Computed values

amorphous InGaZnO4 quenched at 3 K/ps, In atom (bonded to 5 O at 2.07 to 2.35 Å), sample 5, generated by quenching, no defect introduced by r2SCAN with semicore states (remark: such values missed their lab check, which had only other elements; a learned potential made the glass) => QCC C_Q for In-115 205 MHz
amorphous indium gallium oxide with an atomic In:Ga ratio of 2:1, O atom (bonded to 1 In and 2 Ga; 2.83 Å from the defect) at interstitial H (charge +1; as a hydroxyl; nearest metals In at 2.6 Å, In at 2.6 Å, In at 2.9 Å, In at 3.2 Å and Ga at 3.4 Å) by HSE06 on r2SCAN geometries (remark: such values missed their lab check; a learned potential made the glass) => electric quadrupole coupling constant C_Q of the O-17 nucleus 5.93 MHz
amorphous SiO2 surface bearing 4.1 OH groups per nm², reaction O-[C4H12NSi]* + RuCp2 → O-Ru(C5H5)* + [C4H12NSi]C5H5 (RuCp2 = bis(cyclopentadienyl)ruthenium) at a full inhibitor layer of bis(dimethylamino)dimethylsilane (bound by SiMe2(NMe2)2 + H* → SiC4H12N* + C2H7N; 2.1 per nm²), simulation cell cross-section 1.45 nm² by rev-vdW-DF2//r2SCAN+rVV10 (remark: not checked against measurements; a higher saddle may lie on the way; from a constrained structure, not a true saddle; one patch of a glass that a learned potential made; the slab has a lower form) => transition-state energy relative to the separated reactants 3.55 eV, Ea from the adsorbed state 4.24 eV
Si2H6* + Cl* → SiH3SiH2* + HCl* on Mo(110) (8.9 Cl/nm² precoverage), cell cross-section 1.12 nm^2 by rev-vdW-DF2 (remark: this method missed its lab check on clean surfaces' barriers; an adsorbed state may be short-lived; the layer rearranges into a higher form than its reference, and a lower one may exist; only an estimate, as no saddle converged) => activation energy relative to the separately adsorbed reactants 1.61 eV, transition-state energy relative to the separately adsorbed products 1.00 eV
near-surface H out-diffusion in Ru(0001), the most weakly bound atom of an adsorbed layer of 10.5 H atoms/nm² (6 per cell), with the others left on the surface, from its most stable site 2.15 to 4.3 Å deep to that up to 2.15 Å deep, no tunneling by RPBE + harmonic transition-state theory on rescaled rev-vdW-DF2 geometries and vibrations (remark: not checked against measurements) => decimal logarithm of the rate constant k in reciprocal seconds at 200 °C 5.7, decimal logarithm of the rate constant k in reciprocal seconds at 300 °C 7.0, decimal logarithm of the rate constant k in reciprocal seconds at 400 °C 7.9
amorphous HfO2 surface bearing 6.7 OH groups per nm², reaction O-[C4H12NSi]* + HfCl4 → O-HfCl3* + [C4H12NSi]Cl at a full inhibitor layer of bis(dimethylamino)dimethylsilane (bound by SiMe2(NMe2)2 + H* → SiC4H12N* + C2H7N; 1.7 per nm²), 1.19 nm² surface unit cell, gas-phase pressure of 10 Pa by transition-state theory on rev-vdW-DF2//r2SCAN+rVV10 (remark: not checked against measurements; an unconfirmed saddle; one patch of a glass that a learned potential made; with estimated vibrations) => log10(net TOF / s⁻¹) at 150 °C, without competing reactions -20.8, log10(net TOF / s⁻¹) at 250 °C, without competing reactions -14.3, log10(net TOF / s⁻¹) at 350 °C, without competing reactions -10.2
one Cs atom on free-standing monolayer 1H-WSe2 with two Se vacancies, one in each face and as close as they can be by RPBE on r2SCAN+rVV10 geometries (remark: not checked against measurements) => Eb for penetration through the sheet, from the landing site 7.43 eV
gas-phase reaction MoOBr4 → MoBr4 + O by a collision-limit estimate on ωB97M-V//PBE0-D3(BJ) (remark: not checked against measurements; unsure, as CCSD(T) disagrees) => upper-limit estimate of log10(k∞ / s⁻¹) at T = 200 °C -28.4, upper-limit estimate of log10(k∞ / s⁻¹) at T = 300 °C -20.5, upper-limit estimate of log10(k∞ / s⁻¹) at T = 400 °C -15.0
silicon, substitutional carbon paired with a lattice vacancy, charge +1, spin 1/2, about C3v symmetry, nucleus: Si with 4 Si at 2.35 to 2.36 Å, 6.16 Å from the atom with the most spin, mean of 3 alike by PBEsol on HSE06 geometries (remark: sensitive to the k-mesh) => spin density integrated over the atom's Voronoi cell 0.009 electrons
aluminum nitride, arsenic on the nitrogen site, charge state +2, S = 1, approximately Cs symmetry by DD-PBE0 on HSE06 geometries => combined contribution of all aluminum atoms to the net spin magnetisation 0.26 electrons, combined contribution of all arsenic atoms to the net spin magnetisation 0.97 electrons, combined contribution of all nitrogen atoms to the net spin magnetisation 0.77 electrons
gaseous ZrCl3(OEt), name: trichloro(ethoxo)zirconium by binary-encounter-Bethe (BEB) theory on Hartree-Fock orbitals with an ωB97M-V threshold (remark: not checked against measurements; Hartree-Fock's electronic state may differ from DFT's) => total cross section for ionization by electron impact at 100 eV 18.9 Å², total cross section for ionization by electron impact at 200 eV 15.0 Å², total cross section for ionization by electron impact at 500 eV 8.83 Å², total cross section for ionization by electron impact at 1000 eV 5.35 Å²
SiH4 adsorbed on the clean α-Al2O3(1-102) surface, adsorbed as the whole molecule, 0.82 per square nanometre by rev-vdW-DF2//r2SCAN+rVV10 (remark: not checked against measurements) => binding energy to the surface (negative if bound) -0.68 eV